Task: estimate the optB88-vdW result for RuIr2NbO8 (Cmm2) ((001)-plane biaxial strain: +1%).
Answer: DOS within ~0.4 eV of EF 0.432 states/eV per atom

Task: estimate the GGA-PBE result for Ti3Ta2Al11 (P4mm) (+3.6% [100] uniaxial strain, lateral dimensions fixed).
Answer: DOS within ~0.4 eV of EF 0.433 states/eV per atom